first saddle point along the reaction coordinate for Al–N cleavage by HF₂⁻ in water (AlN modeled as an AlCl₂(H₂O)-NHAl(OH)₂(H₂O) cluster), 3 further explicit waters, etchant at 1 mol/L, a path on which the metal first binds the new group; at this point: Al-F forms | ωB97M-V/SMD//B3LYP-D4 | Wiberg bond index of the Al–N bond to the leaving group 0.50 | intrinsic atomic orbital (IAO) charge on the Al center 1.20 e | IAO partial charge of the leaving nitrogen atom -1.04 e | Wiberg index of the developing Al···F bond 0.13
the reactant complex of the gas-phase abstraction Ni(Me-amd)2 + OH → Ni(CH3NC(CH3)NCH2)(Me-amd) + H2O, doublet; Me-amd: N,N'-dimethylacetamidinate | ωB97X-D3(BJ) | entropy with respect to the infinitely separated reactants (298 K, 1 bar) -142.5 J/(mol K) | length of the additional Ni-O bond between the two reactants 1.81 Å | bond order (Mayer) of the additional Ni···O bonding interaction between the reactants 1.03 | total Hirshfeld charge of the reactant 1 fragment 0.28 e | net spin population on the first reactant fragment 0.97
GeSe₂ with an amorphous structure, reaction Se-Se + H2 → Se-H + H-Se of one molecule with one Se-Se bond, at one 2.35 Å bond picked as typical, with the attacked Se bonded to 1 Se and 1 Ge, and the leaving Se to 1 Se and 1 Ge at an angle of 94° to the bond | PBE0-D3(BJ) on r2SCAN+rVV10 geometries (remark: barely checked against measurements; a learned potential made the glass; other bonds change too; probably about 0.2 eV too low, to judge by coupled cluster on molecules) | energy of the transition state with respect to the separated reactants (free molecule and glass) 1.77 eV | reaction barrier measured from the molecule's most stable state beside the bond 1.94 eV
amorphous oxide of Ga and Zn in the atomic ratio 2:1, Zn atom (bonded to 5 O; 3.01 Å from the defect) at interstitial H (charge -1; as a hydroxyl; nearest metals Ga at 2.4 Å, Ga at 2.5 Å, Ga at 2.6 Å, Ga at 2.8 Å and Zn at 3.0 Å) | HSE06 on r2SCAN geometries (remark: such values missed their lab check; a learned potential made the glass; metals trap two of the electrons; includes a lasting rearrangement of the glass) | ⁶⁷Zn quadrupolar coupling constant C_Q 14.5 MHz
amorphous In-Zn oxide (In:Zn = 1:5), O atom (bonded to 4 Zn; 2.88 Å from the defect) at an O vacancy with one H 2.3 Å away (charge -1; as H on metal; the missing O was bonded to 1 In and 4 Zn; the metals nearest to the vacant site are Zn at 1.5 Å, Zn at 1.7 Å, Zn at 2.0 Å, Zn at 2.4 Å and In at 2.4 Å) | HSE06 on r2SCAN geometries (remark: such values missed their lab check; a learned potential made the glass; it may ionize in a larger cell; metals trap two of the electrons, and in HSE06 such forms are almost never as stable as charge +1) | ¹⁷O quadrupole coupling constant (C_Q) 2.45 MHz
w-AlN, B_Al–Nᵢ complex, charge +1, spin 1, about Cs symmetry, nucleus: N with 1 N at 1.27 Å and 2 Al at 1.89 Å, part of the defect, 1.27 Å from the atom with the most spin | PBEsol on HSE06 geometries (remark: the ground state is unsure) | ¹⁴N isotropic hyperfine coupling constant 4.16 MHz | axial part b of the ¹⁴N hyperfine interaction (A∥ = a_iso + 2b) 9.36 MHz | ¹⁴N quadrupole coupling constant e²qQ/h -1.42 MHz | Voronoi atomic spin population ρ 0.679 electrons
SiH(NMe2)3 adsorbed on Ge(100)-(2×1), with one OH and one H on each dimer, and every OH on the same side of the row, coverage 0.78 per nm², reacted: SiC6H20N3O (with OH from the surface, unbound), 1 Si-H bond opened and 1 N-H bond formed | RPBE-D3//r2SCAN+rVV10 (remark: not checked against measurements; other products may be lower) | E_ads for reactive adsorption from the gas phase (negative if exothermic) -1.39 eV
cubic ZnSe, V_Se–Hᵢ complex, charge -1 | r²SCAN (remark: the vacancy's electrons may be shared out unevenly) | 2-atom average of the Zn net atomic charge (Bader) at 1.9 Å from the defect center 0.81 e | 2-atom average of the Zn net atomic charge (Bader) at 2.5 Å from the defect center 0.46 e | 4-atom average of the Se net atomic charge (Bader) at 3.6 Å from the defect center -0.80 e | 4-atom average of the Se net atomic charge (Bader) at 3.8 Å from the defect center -0.81 e | 2-atom average of the Zn net atomic charge (Bader) at 4.2 Å from the defect center 0.79 e | 4-atom average of the Se net atomic charge (Bader) at 4.5 Å from the defect center -0.81 e
clean (111) surface of platinum, Si atom (in Cl3Si; bonded to 3 Cl, and to Pt of the surface) of the adsorbed product of the step SiCl4 → SiCl3* + Cl*, coverage 0.94 per nm² | r2SCAN ΔSCF on r2SCAN+rVV10 geometries (remark: its lab check passed, but had no case like this; the program warned about the relaxation's electronic state; the product may have lower forms) | E_B(Si 2p3/2) (E_F = 0, calibrated to one experimental line) 101.42 eV
C_Si–H complex near the SiO₂/Si(001) interface (model 3), 3.6 Å into the Si from interface 1 | r²SCAN (remark: one site in one model; this method missed its lab check) | relaxed C-H bond length, charge 0 1.114 Å | ω_e of the C-H stretch, charge state 0 2690 cm⁻¹ | anharmonic C–H stretching frequency, charge state 0 2402 cm⁻¹ | harmonic C–²H stretching frequency, charge state 0 1975 cm⁻¹ | anharmonically corrected C-D stretch wavenumber for charge state 0 1827 cm⁻¹
gaseous MgCl(OiPr), name: chloro(isopropoxo)magnesium | G0W0@ωB97X-D3(BJ)//ωB97X-D3(BJ) | vertical ionization energy from occupied level 1 (counted from the HOMO, degenerate levels as one) 10.0 eV
first intermediate in the aqueous cleavage of the Si-Si bond of Si(OH)2-Si on an edge of a ten-atom cage cut from silicon and capped with H, as on a (100) face (a cluster model of silicon) by NH2O⁻, 3 further explicit waters, etchant at 1 mol/L, associative path; at this point: adduct | ωB97M-V/SMD//B3LYP-D4 | WBI of the Si–Si bond to the leaving group 0.84 | intrinsic atomic orbital (IAO) charge on the Si center 1.23 e | IAO partial charge of the leaving silicon atom -0.06 e
amorphous HfO₂ with 6.7 OH per nm², recoil ejection of OH from the surface, kick along the outward normal to the group OH as a whole, which has 2 O-Hf bonds to the surface and whose O lies 1.41 Å below the highest atom, 1.19 nm² cell at 0 K, one trajectory after a recoil of 8.147 eV | r2SCAN molecular dynamics (remark: a learned potential made the glass) | pull-back force on OH at 5.73 fs 3.37 eV/Å | pull-back force on OH at 12.15 fs 3.26 eV/Å | pull-back force on OH at 18.32 fs 2.36 eV/Å | pull-back force on OH at 26.68 fs 1.82 eV/Å | pull-back force on OH at 37.16 fs 1.23 eV/Å | pull-back force on OH at 47.66 fs 0.47 eV/Å
Ta adatom on Hf(0001) | transition-state theory on RPBE with PBEsol's prefactor (remark: the same calculation in r2SCAN+rVV10 missed its lab check on barriers; the slab's magnetism may be an artefact; only a scale, as the barrier is under 3 kT) | jump rate per path along the easiest diffusion direction at 25 °C 3.7e+11 s⁻¹ | jump rate per path along the easiest diffusion direction at 100 °C 4.8e+11 s⁻¹ | jump rate per path along the easiest diffusion direction at 250 °C 6.4e+11 s⁻¹ | jump rate per path along the easiest diffusion direction at 400 °C 7.6e+11 s⁻¹
gaseous BiO, name: bismuth monoxide | binary-encounter-Bethe (BEB) theory on Hartree-Fock orbitals with an ωB97M-V threshold (remark: not checked against measurements) | Maxwellian EII rate coefficient at kT_e = 2 eV 3.6e-16 m³/s | Maxwellian EII rate coefficient at kT_e = 3 eV 2.3e-15 m³/s
hexafluoroacetylacetone (enol) adsorbed on Si(100)-(2×1), with one NH2 and one H on each dimer, and every NH2 on the same side of the row, coverage 0.85 per nm², intact | r2SCAN+rVV10 (remark: at best metastable, as a reacted form is lower in r2SCAN+rVV10) | net charge of the adsorbed species by Bader partitioning -0.09 e | E_vac(after adsorption) − E_vac(before adsorption) 0.20 eV